When C5H5N3O (P-1) (pressure: 8 GPa) is calculated with rVV10, the lowest Γ-point phonon frequency excluding acoustic modes (imaginary reported as negative) is 70.86 cm-1.